First-principles data

## monoclinic YZrNi2 [P2_1/m]
DFT (r2SCAN) results
RMS Fermi velocity v_F,rms: 3.19 10⁵ m/s
plasma energy along the a direction: 3.27 eV
plasma frequency along the b axis: 3.56 eV
plasma frequency along the c axis: 2.66 eV

## orthorhombic GdCu5Al7 [Imm2]
DFT (r2SCAN) results
RMS Fermi velocity v_F,rms: 6.39 10⁵ m/s
plasma energy along the a direction: 4.72 eV
plasma frequency along the b axis: 3.92 eV
plasma frequency along the c axis: 3.54 eV

## NiZnAl4 [I41/amd]
DFT (r2SCAN) results
RMS Fermi velocity v_F,rms: 9.59 10⁵ m/s
plasma energy along the a direction: 6.62 eV
plasma frequency along the b axis: 6.62 eV
plasma frequency along the c axis: 7.03 eV

## UIr3 [Pm-3m]
DFT (r2SCAN) results
RMS Fermi velocity v_F,rms: 3.67 10⁵ m/s
plasma energy along the a direction: 4.48 eV
plasma frequency along the b axis: 4.48 eV
plasma frequency along the c axis: 4.48 eV

## trigonal Ni3Cu2Al [P-3m1]
DFT (r2SCAN) results
RMS Fermi velocity v_F,rms: 3.16 10⁵ m/s
plasma energy along the a direction: 3.59 eV
plasma frequency along the b axis: 3.59 eV
plasma frequency along the c axis: 4.05 eV

## orthorhombic TaRh6In5 [Cmmm]
DFT (r2SCAN) results
RMS Fermi velocity v_F,rms: 5.27 10⁵ m/s
plasma energy along the a direction: 3.19 eV
plasma frequency along the b axis: 2.42 eV
plasma frequency along the c axis: 5.33 eV

## cubic Laves phase YIr2
DFT (r2SCAN) results
RMS Fermi velocity v_F,rms: 2.93 10⁵ m/s
plasma energy along the a direction: 2.54 eV
plasma frequency along the b axis: 2.54 eV
plasma frequency along the c axis: 2.54 eV

## monoclinic La3Co2Al3 [C2/m]
DFT (r2SCAN) results
RMS Fermi velocity v_F,rms: 3.16 10⁵ m/s
plasma energy along the a direction: 2.51 eV
plasma frequency along the b axis: 1.86 eV
plasma frequency along the c axis: 2.70 eV